Relaxed structures from a DFT study of Ga on As's site next to Mg on Ga's site in GaAs (F-43m)

They can include metastable forms and reference structures, such as a clean host or a free molecule. Learned potentials proposed many of the starting structures, and made any amorphous part.

A periodic cell (As127Ga128Mg, charge -1), relaxed in DD-r2SCAN (8.6% exact exchange):
256
Lattice="-11.3151 11.3151 11.3151 11.3151 -11.3151 11.3151 11.3151 11.3151 -11.3151" pbc="T T T"
Ga 11.314 8.486 -8.486
As 12.728 7.071 -7.071
As 9.896 9.896 -7.075
As 7.091 12.749 -7.075
Ga 11.312 5.657 -5.657
Ga 8.479 8.482 -5.658
Ga 5.682 11.34 -5.659
Ga 11.313 11.307 -5.666
As 12.726 9.891 -4.251
As 9.899 12.718 -4.256
As 7.058 4.249 -4.249
As 12.727 4.244 -4.244
As 18.382 4.239 -4.239
As 9.895 7.068 -4.242
As 7.072 9.901 -4.242
As 4.246 12.733 -4.239
Ga 5.658 2.827 -2.827
Ga 11.316 2.828 -2.828
Ga 16.97 2.83 -2.83
Ga 8.48 5.65 -2.828
Ga 14.143 5.66 -2.831
Ga 5.656 8.482 -2.829
Ga 11.312 8.482 -2.83
Ga 2.826 11.34 -2.803
Ga 8.485 11.31 -2.83
Ga 5.655 14.146 -2.83
As 1.416 1.412 -1.412
As 7.075 1.41 -1.41
As 12.732 1.418 -1.418
As 18.392 1.418 -1.418
As 4.236 4.249 -1.427
As 9.897 4.235 -1.411
As 15.557 4.249 -1.416
As 7.073 7.07 -1.412
As 12.726 7.07 -1.413
As 4.243 9.901 -1.413
As 9.9 9.897 -1.414
As 1.41 12.749 -1.394
As 7.067 12.723 -1.418
As 4.236 15.559 -1.416
As 1.415 18.389 -1.413
Ga 0.002 -0.001 0.002
Ga 5.677 -0.013 0.013
Ga 11.361 -0.019 0.019
Ga 16.978 0.005 -0.005
Ga 2.835 2.828 -0.005
Ga 8.498 2.808 0.013
Ga 14.147 2.834 -0.004
Ga 5.657 5.65 -0.005
Ga 11.313 5.652 0.001
Ga 16.961 5.661 0.012
Ga 2.827 8.482 -0.006
Ga 8.487 8.483 0.002
Ga 14.134 8.487 0.008
Ga 5.655 11.31 0
Ga 11.311 11.315 -0.001
Ga 8.48 14.137 -0.005
Ga 2.824 14.154 0.012
Ga -0.002 16.982 0.008
Ga 5.652 16.969 -0.004
As 1.416 -1.416 1.416
As 7.098 -1.428 1.429
As 12.836 -1.395 1.395
As 18.385 -1.413 1.413
As -1.412 1.414 1.415
As 4.25 1.411 1.412
As 9.913 1.387 1.428
As 15.586 1.447 1.406
As 1.417 4.242 1.411
As 7.074 4.235 1.412
As 12.726 4.239 1.416
As -1.411 7.075 1.411
As 4.243 7.068 1.411
As 9.901 7.069 1.416
As 15.549 7.074 1.424
As 1.41 9.896 1.411
As 7.071 9.897 1.415
As -1.415 12.729 1.418
As 4.229 12.718 1.414
As 7.038 15.529 1.406
As 1.411 15.567 1.424
As -1.419 18.39 1.419
Ga 5.668 -2.834 2.834
Mg 11.284 -2.798 2.799
Ga 16.959 -2.826 2.827
Ga 2.833 0 2.828
Ga 14.187 0.03 2.814
Ga 19.801 0.001 2.826
Ga 0.003 2.83 2.827
Ga 5.657 2.828 2.831
Ga 11.319 2.817 2.834
Ga 16.99 2.847 2.828
Ga -2.822 5.667 2.829
Ga 2.828 5.657 2.827
Ga 8.486 5.652 2.828
Ga 14.139 5.654 2.832
Ga -0.001 8.486 2.829
Ga 5.655 8.482 2.827
Ga 11.314 8.487 2.829
Ga -2.828 11.314 2.832
Ga 2.819 11.307 2.828
Ga 8.484 11.315 2.826
Ga -0.003 14.145 2.833
Ga 5.638 14.125 2.828
Ga 2.831 16.977 2.832
Ga 8.504 -0.019 2.876
As 7.08 -4.247 4.247
As 18.378 -4.242 4.242
As 4.246 -1.416 4.242
As 15.596 -1.365 4.247
As 1.415 1.413 4.241
As 7.067 1.418 4.247
As 12.732 1.405 4.247
As 4.241 4.244 4.242
As 9.901 4.239 4.242
As 15.557 4.243 4.244
As -1.406 4.252 4.241
As -4.243 7.074 4.245
As 1.414 7.071 4.243
As 7.072 7.07 4.241
As 12.729 7.072 4.244
As -1.414 9.899 4.246
As 4.233 9.891 4.241
As 9.904 9.904 4.24
As -4.242 12.727 4.246
As 1.411 12.728 4.245
As 7.051 12.709 4.24
As -1.42 15.557 4.247
As 4.242 15.558 4.244
As 9.88 -1.395 4.351
Ga 12.973 -4.488 4.489
Ga 11.218 -5.625 5.625
Ga 14.11 -2.733 5.625
Ga 8.493 8.487 5.649
Ga 5.663 -5.656 5.656
Ga 16.944 -5.65 5.65
Ga 2.831 -2.832 5.654
Ga 8.456 -2.814 5.702
Ga 5.652 0.004 5.662
Ga 11.299 0.029 5.702
Ga -2.818 2.839 5.654
Ga 2.825 2.831 5.658
Ga 8.481 2.834 5.662
Ga 14.141 2.823 5.656
Ga 0.002 5.662 5.661
Ga 5.654 5.66 5.658
Ga 11.317 5.654 5.654
Ga 16.969 5.658 5.656
Ga -2.829 8.487 5.663
Ga 2.824 8.483 5.661
Ga -5.658 11.32 5.665
Ga -0.002 11.315 5.663
Ga 5.646 11.303 5.654
Ga -2.835 14.143 5.665
Ga 2.827 14.146 5.656
Ga 8.46 14.118 5.656
As 12.695 -7.057 7.057
As 4.242 -4.244 7.072
As 9.85 -4.247 7.111
As 15.542 -4.21 7.057
As 7.038 -1.406 7.102
As 12.732 -1.365 7.111
As 4.236 1.416 7.072
As 9.891 1.447 7.102
As -4.246 4.243 7.067
As 1.414 4.243 7.072
As 7.069 4.249 7.072
As 12.729 4.243 7.072
As -1.414 7.074 7.076
As 4.242 7.071 7.072
As 9.909 7.074 7.064
As -4.241 9.903 7.08
As 1.411 9.899 7.076
As 7.082 9.902 7.059
As -1.418 12.726 7.08
As 4.242 12.731 7.067
As 9.899 12.728 7.073
Ga 11.318 -8.486 8.486
Ga 8.46 -5.656 8.512
Ga 14.135 -5.65 8.459
Ga 5.638 -2.827 8.505
Ga 11.312 -2.826 8.474
Ga 2.824 -0.012 8.476
Ga 8.48 0.005 8.493
Ga -0.003 2.81 8.468
Ga 5.655 2.83 8.485
Ga 11.313 2.847 8.505
Ga -2.834 5.654 8.482
Ga 2.826 5.659 8.493
Ga 8.497 5.661 8.476
Ga 14.141 5.658 8.484
Ga -5.658 8.484 8.487
Ga 0.004 8.481 8.499
Ga 5.675 8.488 8.468
Ga 11.318 8.489 8.485
Ga -8.48 11.32 8.487
Ga -2.817 11.302 8.507
Ga 2.831 11.319 8.482
Ga 8.49 11.315 8.485
As 9.899 -7.073 9.902
As 7.051 -4.24 9.921
As 12.727 -4.242 9.893
As 4.229 -1.413 9.912
As 9.898 -1.413 9.9
As 1.41 1.394 9.881
As 7.067 1.418 9.907
As -1.424 4.214 9.868
As 4.246 4.239 9.897
As 9.899 4.256 9.912
As -4.248 7.068 9.897
As 1.417 7.068 9.91
As 7.091 7.075 9.881
As -7.065 9.903 9.904
As -1.402 9.887 9.929
As 4.271 9.909 9.868
As 9.903 9.9 9.901
Ga 8.49 -8.484 11.316
Ga 11.318 -5.657 11.309
Ga 8.484 -2.826 11.316
Ga 5.655 0 11.32
Ga 11.311 0.001 11.316
Ga 2.826 2.803 11.291
Ga 8.485 2.831 11.32
Ga -0.016 5.613 11.286
Ga 5.682 5.659 11.291
Ga -2.811 8.439 11.335
Ga -8.482 8.487 11.316
Ga 2.872 8.501 11.286
Ga 8.485 8.489 11.315
As 7.082 -7.059 12.729
As 1.41 -1.411 12.735
As 7.071 -1.415 12.733
As -1.417 1.415 12.728
As 4.243 1.413 12.729
As 1.417 4.205 12.68
As 7.072 4.242 12.729
As -1.435 6.964 12.71
As -7.069 7.074 12.731
As 4.28 7.068 12.68
Ga 2.795 5.69 14.048
Ga 5.655 -2.826 14.148
Ga 2.827 0.006 14.148
Ga -0.003 2.841 14.142
Ga 5.656 2.83 14.148
Ga -2.859 5.613 14.129
Ga 8.479 5.658 14.148
As 4.227 4.258 15.525
As 4.243 -1.41 15.562
As 1.412 1.423 15.557
As -1.465 4.205 15.562
Ga 2.828 -2.827 16.973
Ga 0.003 0.006 16.972
Ga 2.82 2.856 16.965
As 4.241 -4.242 18.386
As 1.417 -1.41 18.388
As 4.236 1.427 18.382

A periodic cell (As127Ga128Mg, charge +3), relaxed in r2SCAN:
256
Lattice="-11.3357 11.3357 11.3357 11.3357 -11.3357 11.3357 11.3357 11.3357 -11.3357" pbc="T T T"
Ga 11.33 11.331 -11.313
Ga 11.334 8.5 -8.497
Ga 8.499 11.335 -8.497
As 7.088 7.089 -7.09
As 12.752 7.085 -7.085
As 9.916 9.917 -7.086
As 7.084 12.753 -7.084
Ga 11.34 5.669 -5.668
Ga 8.504 8.505 -5.665
Ga 5.668 11.341 -5.668
Ga 11.334 11.335 -5.675
Ga 5.69 5.691 -5.649
As 9.918 7.083 -4.253
As 7.082 9.919 -4.253
As 7.091 4.252 -4.249
As 18.412 4.257 -4.245
As 4.251 7.092 -4.25
As 4.255 18.414 -4.245
Ga 11.34 8.501 -2.851
Ga 8.5 11.341 -2.851
Ga 11.34 2.833 -2.832
Ga 5.69 2.853 -2.81
Ga 2.851 5.691 -2.81
Ga 8.509 5.673 -2.829
Ga 14.178 5.656 -2.845
Ga 5.672 8.51 -2.829
Ga 2.832 11.341 -2.832
Ga 5.655 14.179 -2.845
As 1.416 1.418 -1.389
As 7.088 1.412 -1.412
As 12.752 1.417 -1.416
As 18.414 1.422 -1.408
As 9.918 4.248 -1.418
As 15.585 4.247 -1.417
As 4.25 4.252 -1.409
As 1.41 7.089 -1.412
As 7.082 7.083 -1.418
As 12.74 7.071 -1.43
As 4.247 9.919 -1.418
As 9.905 9.906 -1.431
As 7.07 12.741 -1.43
As 1.416 12.753 -1.416
As 4.246 15.587 -1.417
As 1.421 18.415 -1.409
Ga 5.667 0.005 0.009
Ga 11.334 0.005 -0.001
Ga 16.999 -0.005 0.007
Ga 2.84 2.841 0.021
Ga 8.504 2.837 0.004
Ga 14.172 2.826 -0.002
Ga 19.838 2.83 0.008
Ga 0.003 5.668 0.009
Ga 5.671 5.673 0.009
Ga 11.34 5.65 0
Ga 2.835 8.505 0.004
Ga 8.495 8.496 -0.005
Ga 0.004 11.335 -0.001
Ga 5.649 11.341 0
Ga 2.825 14.173 -0.003
Ga -0.006 17 0.007
Ga 5.65 17.019 -0.011
Ga 2.829 19.84 0.008
As 1.416 -1.418 1.425
As 7.084 -1.414 1.419
As 12.752 -1.409 1.416
As 18.42 -1.415 1.421
As -1.42 1.418 1.425
As 4.252 1.417 1.424
As 9.916 1.416 1.416
As 15.586 1.417 1.418
As 7.082 4.248 1.418
As 12.752 4.24 1.416
As 1.416 4.253 1.424
As -1.415 7.085 1.419
As 4.246 7.083 1.418
As 9.905 7.07 1.405
As 15.598 7.067 1.425
As 1.414 9.917 1.416
As 7.068 9.906 1.405
As 12.764 9.882 1.381
As -1.41 12.753 1.416
As 4.239 12.753 1.416
As 9.881 12.766 1.382
As 1.416 15.588 1.418
As 7.065 15.599 1.424
As -1.416 18.421 1.42
Ga 5.663 -2.827 2.829
Ga 11.33 -2.812 2.83
Ga 17.003 -2.826 2.839
Ga 2.834 0.001 2.837
Ga 8.499 0.004 2.834
Ga 14.169 0.003 2.835
Ga 0 2.835 2.837
Ga 5.668 2.833 2.84
Ga 11.334 2.826 2.834
Ga 17.005 2.829 2.833
Ga 14.173 5.642 2.829
Ga -2.829 5.664 2.829
Ga 2.832 5.669 2.84
Ga 8.5 5.65 2.839
Ga 11.335 8.424 2.836
Ga 0.003 8.5 2.834
Ga 5.649 8.501 2.839
Ga -2.812 11.331 2.83
Ga 2.824 11.335 2.834
Ga 8.422 11.336 2.835
Ga 0.002 14.17 2.835
Ga 5.64 14.174 2.829
Ga -2.827 17.004 2.839
Ga 2.828 17.006 2.833
As 7.07 7.071 4.24
As 7.078 -4.243 4.257
As 12.752 -4.223 4.252
As 4.251 -1.416 4.251
As 9.916 -1.409 4.252
As 15.588 -1.411 4.252
As 1.416 1.417 4.25
As 7.084 1.417 4.251
As 12.751 1.416 4.251
As 4.248 4.249 4.25
As 9.916 4.24 4.252
As 15.589 4.244 4.253
As -1.418 4.252 4.252
As -4.244 7.08 4.257
As 1.415 7.085 4.252
As 12.76 7.058 4.26
As -1.41 9.917 4.252
As 4.239 9.917 4.252
As 9.88 9.882 4.264
As -4.224 12.753 4.252
As 1.415 12.753 4.251
As 7.057 12.761 4.26
As -1.412 15.589 4.251
As 4.243 15.59 4.253
Ga 11.338 -5.621 5.663
Ga 2.836 -2.837 5.661
Ga 8.503 -2.826 5.664
Ga 14.176 -2.814 5.676
Ga 5.669 -0.001 5.663
Ga 11.335 0.003 5.669
Ga -2.838 2.837 5.661
Ga 2.831 2.832 5.665
Ga 8.498 2.826 5.671
Ga 14.167 2.831 5.667
Ga 11.329 5.642 5.673
Ga -0.003 5.67 5.663
Ga 5.655 5.656 5.678
Ga 17.002 5.663 5.663
Ga 8.427 8.428 5.745
Ga -2.827 8.504 5.664
Ga 2.825 8.499 5.672
Ga 14.171 8.468 5.671
Ga -5.622 11.339 5.663
Ga 0.002 11.336 5.669
Ga 5.64 11.331 5.673
Ga -2.815 14.177 5.676
Ga 2.829 14.168 5.667
Ga 8.467 14.172 5.671
Ga 5.662 17.003 5.663
Ga 11.233 11.235 5.863
As 12.713 -7.067 7.103
As 4.25 -4.251 7.082
As 9.914 -4.241 7.091
As 1.416 -1.419 7.075
As 7.087 -1.414 7.082
As 12.752 -1.411 7.088
As -1.42 1.417 7.075
As 4.253 1.418 7.078
As 9.918 1.417 7.086
As 15.584 1.416 7.084
As 7.083 4.247 7.085
As 12.753 4.244 7.089
As -4.252 4.251 7.082
As 1.417 4.254 7.078
As -1.415 7.088 7.082
As 4.246 7.084 7.085
As 9.925 7.067 7.098
As -4.243 9.915 7.091
As 1.416 9.919 7.086
As 7.065 9.926 7.098
As -7.069 12.715 7.103
As -1.412 12.753 7.088
As 4.243 12.754 7.089
As 1.415 15.585 7.084
Ga 11.338 -8.507 8.55
Ga 8.504 -5.669 8.502
Ga 5.682 -2.845 8.486
Ga 11.339 -2.826 8.503
Ga 2.838 -0.005 8.476
Ga 8.507 -0.005 8.498
Ga -0.006 2.838 8.476
Ga 5.667 2.829 8.497
Ga 11.333 2.829 8.504
Ga -2.846 5.683 8.486
Ga 2.828 5.668 8.498
Ga 8.489 5.652 8.517
Ga 14.163 5.663 8.502
Ga -5.67 8.505 8.502
Ga -0.006 8.508 8.499
Ga 5.65 8.491 8.517
Ga 11.314 8.482 8.534
Ga -8.508 11.339 8.549
Ga -2.827 11.34 8.503
Ga 2.827 11.334 8.505
Ga 8.48 11.315 8.535
Ga 5.662 14.165 8.502
As 9.914 -7.079 9.929
As 7.088 -4.252 9.918
As 4.262 -1.41 9.901
As 9.921 -1.415 9.919
As 1.424 1.425 9.893
As 7.092 1.423 9.913
As 9.921 4.248 9.922
As -1.411 4.263 9.901
As 4.255 4.256 9.912
As -4.254 7.089 9.918
As 1.421 7.092 9.914
As 7.082 7.083 9.923
As -7.08 9.915 9.929
As -1.416 9.922 9.919
As 4.246 9.922 9.923
As 9.916 9.918 9.934
Ga 5.682 -5.684 11.325
Ga 2.909 -2.907 11.263
Ga 8.514 -2.842 11.328
Ga -0.001 0.001 11.258
Ga 5.7 -0.021 11.315
Ga 2.835 2.836 11.302
Ga 8.509 2.83 11.338
Ga -2.908 2.91 11.263
Ga -0.022 5.7 11.316
Ga 5.666 5.667 11.34
Ga -2.843 8.515 11.328
Ga 2.829 8.509 11.339
Ga 8.493 8.494 11.349
As 4.28 1.45 12.727
As 1.449 4.279 12.729
As 7.093 4.257 12.75
As 4.256 7.094 12.75
As 7.087 -7.088 12.756
As 7.098 -1.418 12.752
As -7.089 7.088 12.756
As -1.419 7.099 12.752
Ga 5.699 -2.854 14.149
Ga 3.03 -0.102 14.067
Ga -0.101 3.028 14.072
Ga -2.856 5.701 14.149
Ga 5.714 2.828 14.173
Ga 2.827 5.714 14.173
Mg 0.316 0.317 14.487
As 4.267 4.268 15.549
As 4.279 -1.441 15.62
As -1.443 4.281 15.62
Ga 3.047 3.049 17.219
As 1.449 -1.441 18.45
As -1.443 1.45 18.451

A periodic cell (As127Ga128Mg, net moment 1 μB), relaxed in r2SCAN:
256
Lattice="-11.3357 11.3357 11.3357 11.3357 -11.3357 11.3357 11.3357 11.3357 -11.3357" pbc="T T T"
Mg 11.289 11.286 -11.285
Ga 11.375 8.514 -8.513
Ga 8.518 11.377 -8.512
As 7.089 7.089 -7.088
As 12.756 7.078 -7.077
As 9.931 9.93 -7.106
As 7.08 12.756 -7.077
Ga 5.671 5.67 -5.67
Ga 11.334 5.665 -5.664
Ga 17.001 5.668 -5.667
Ga 8.513 8.512 -5.684
Ga 14.171 8.498 -5.662
Ga 5.667 11.336 -5.666
Ga 8.496 14.172 -5.659
Ga 5.668 16.998 -5.668
As 9.915 7.086 -4.256
As 7.089 9.917 -4.257
As 12.75 9.918 -4.251
As 7.071 4.246 -4.245
As 12.75 4.248 -4.248
As 4.25 7.081 -4.249
As 15.587 7.081 -4.244
As 4.25 12.752 -4.249
As 7.081 15.586 -4.243
Ga 5.649 2.826 -2.825
Ga 11.333 2.832 -2.831
Ga 17.005 2.829 -2.828
Ga 2.841 5.664 -2.818
Ga 8.496 5.668 -2.838
Ga 14.167 5.664 -2.831
Ga 5.671 8.502 -2.837
Ga 11.333 8.5 -2.837
Ga 2.834 11.337 -2.833
Ga 8.502 11.335 -2.837
Ga 5.665 14.168 -2.831
Ga 2.831 17.004 -2.832
Ga 1.694 1.656 -1.656
As 7.078 1.416 -1.415
As 12.751 1.415 -1.414
As 18.427 1.418 -1.417
As 4.244 4.245 -1.388
As 15.585 4.249 -1.416
As 9.914 4.251 -1.42
As 1.418 7.086 -1.413
As 7.086 7.088 -1.419
As 12.75 7.084 -1.418
As 4.252 9.919 -1.42
As 9.919 9.919 -1.419
As 1.417 12.753 -1.416
As 7.086 12.751 -1.418
As 4.25 15.585 -1.416
As 1.418 18.423 -1.42
Ga 5.646 0.007 -0.006
Ga 11.334 -0.002 0.003
Ga 17.012 0.001 0
Ga 8.497 2.834 -0.002
Ga 14.171 2.827 -0.002
Ga 19.802 2.864 0.025
Ga 0.003 5.679 0.014
Ga 5.673 5.677 0.008
Ga 11.334 5.665 -0.003
Ga 16.985 5.682 0.001
Ga 2.836 8.505 0.002
Ga 8.504 8.504 -0.001
Ga 14.162 8.506 -0.002
Ga 0 11.338 0.002
Ga 5.667 11.336 -0.002
Ga 2.831 14.173 0.001
Ga 0.003 17.01 -0.002
Ga 5.683 16.985 0.001
Ga 2.786 2.872 0.105
As 1.525 -1.444 1.445
As 7.073 -1.414 1.414
As 12.755 -1.418 1.419
As 18.448 -1.405 1.406
As 4.261 1.425 1.447
As 9.914 1.413 1.413
As 15.59 1.414 1.417
As -1.436 1.522 1.446
As 12.749 4.239 1.406
As 7.086 4.251 1.419
As 18.389 4.279 1.427
As -1.423 7.092 1.424
As 4.252 7.093 1.422
As 9.917 7.083 1.413
As 15.575 7.093 1.416
As 1.414 9.919 1.416
As 7.084 9.92 1.414
As -1.417 12.756 1.417
As 4.247 12.751 1.414
As 1.415 15.588 1.419
As -1.404 18.443 1.407
As 4.278 18.389 1.425
As 1.408 4.312 1.491
Ga 5.669 -2.837 2.837
Ga 11.333 -2.833 2.834
Ga 17.023 -2.822 2.823
Ga 8.495 0 2.831
Ga 14.173 -0.001 2.835
Ga 11.335 2.824 2.826
Ga 16.999 2.834 2.839
Ga -2.839 5.673 2.842
Ga 8.502 5.667 2.832
Ga 14.168 5.652 2.818
Ga -0.001 8.507 2.84
Ga 5.669 8.507 2.834
Ga 11.334 8.497 2.829
Ga -2.832 11.337 2.833
Ga 2.826 11.338 2.831
Ga 8.502 11.333 2.83
Ga -0.002 14.173 2.837
Ga 5.663 14.169 2.829
Ga -2.823 17.02 2.824
Ga 2.835 16.999 2.839
Ga 2.869 -0.011 2.867
Ga 5.678 2.84 2.85
Ga -0.021 2.876 2.877
Ga 2.84 5.709 2.876
As 9.918 -1.415 4.25
As 15.594 -1.419 4.247
As 1.418 1.421 4.249
As 12.754 1.415 4.249
As 9.916 4.235 4.239
As 7.08 7.081 4.246
As 12.747 7.057 4.225
As 4.239 9.92 4.243
As 9.913 9.912 4.245
As 7.075 12.746 4.241
As -4.249 12.755 4.248
As 7.09 -4.254 4.255
As 12.758 -4.251 4.252
As 4.278 -1.424 4.283
As 7.092 1.414 4.262
As 15.581 4.249 4.252
As -1.428 4.283 4.29
As 4.252 4.256 4.26
As -4.255 7.09 4.256
As 1.412 7.112 4.279
As -1.418 9.924 4.254
As 1.414 12.755 4.252
As -1.421 15.592 4.25
As 4.252 15.581 4.255
Ga 11.334 5.645 5.649
Ga 14.176 8.461 5.627
Ga 8.485 14.175 5.648
Ga 11.327 -5.662 5.663
Ga 8.503 -2.83 5.667
Ga 14.176 -2.833 5.668
Ga 0.003 0.002 5.662
Ga 5.683 0 5.687
Ga 11.337 0.001 5.667
Ga 2.831 2.833 5.668
Ga 8.506 2.832 5.673
Ga 14.168 2.832 5.669
Ga -0.001 5.688 5.692
Ga 5.668 5.669 5.674
Ga -2.833 8.504 5.669
Ga 2.832 8.518 5.685
Ga 8.496 8.495 5.663
Ga -0.002 11.34 5.672
Ga 5.649 11.335 5.655
Ga 11.339 11.323 5.658
Ga -2.839 14.174 5.669
Ga 2.832 14.167 5.672
As 12.743 9.846 7.024
As 7.085 -7.086 7.087
As 12.754 -7.095 7.096
As 9.922 -4.248 7.088
As 7.096 -1.418 7.099
As 12.755 -1.416 7.083
As -1.416 1.415 7.084
As 4.25 1.416 7.087
As 9.923 1.416 7.089
As 7.081 4.244 7.086
As 12.752 4.248 7.084
As 1.417 4.252 7.089
As 9.907 7.046 7.054
As -1.42 7.098 7.101
As 4.246 7.085 7.088
As 15.588 7.076 7.08
As -4.25 9.917 7.086
As 1.414 9.93 7.097
As 7.053 9.909 7.057
As -7.092 12.724 7.091
As 9.888 12.734 7.059
As -1.422 12.756 7.086
As 4.25 12.753 7.087
Ga 11.227 -8.471 8.472
Ga 8.484 -5.647 8.497
Ga 5.663 -2.828 8.503
Ga 11.342 -2.83 8.504
Ga 2.831 -0.001 8.499
Ga 8.508 0.002 8.51
Ga 0 2.832 8.5
Ga 5.665 2.831 8.504
Ga 11.336 2.837 8.505
Ga -2.829 5.664 8.504
Ga 2.832 5.667 8.505
Ga 8.496 5.66 8.5
Ga -5.658 8.486 8.496
Ga -0.001 8.51 8.513
Ga 5.663 8.497 8.502
Ga 11.315 8.459 8.46
Ga -2.839 11.338 8.503
Ga 2.836 11.338 8.509
Ga 8.466 11.312 8.472
As 9.899 9.89 9.814
As 9.888 -7.058 9.939
As 7.075 -4.24 9.926
As 4.247 -1.413 9.921
As 9.923 -1.417 9.923
As 1.417 1.416 9.919
As 7.086 1.419 9.921
As -1.413 4.247 9.921
As 4.25 4.25 9.921
As 9.919 4.252 9.921
As -4.244 7.074 9.922
As 1.418 7.087 9.922
As 7.08 7.078 9.916
As -7.074 9.889 9.911
As -1.422 9.923 9.924
As 4.254 9.92 9.922
Ga 8.502 -2.829 11.339
Ga 0 -0.001 11.334
Ga 5.667 0.003 11.336
Ga -2.827 2.826 11.334
Ga 2.834 2.834 11.335
Ga 8.502 2.837 11.337
Ga 0.001 5.669 11.335
Ga 5.667 5.666 11.336
Ga -8.466 8.47 11.348
Ga -2.84 8.505 11.337
Ga 2.838 8.502 11.338
Ga 8.518 8.513 11.296
As 1.414 -1.415 12.753
As 7.084 -1.413 12.752
As -1.413 1.414 12.753
As 4.252 1.42 12.753
As -4.239 4.238 12.755
As 1.42 4.254 12.753
As 7.089 4.258 12.755
As -1.418 7.087 12.752
As 4.259 7.089 12.755
Ga 5.669 -2.833 14.165
Ga 2.836 -0.001 14.167
Ga 0.006 2.832 14.167
Ga 5.671 2.838 14.17
Ga -2.833 5.67 14.167
Ga 2.84 5.669 14.17
As 4.252 -1.422 15.58
As 1.418 1.414 15.586
As -1.414 4.248 15.584
As 4.25 4.25 15.592
Ga 5.673 -0.007 16.995
Ga 2.841 2.819 17.008
Ga 2.786 -0.105 19.8
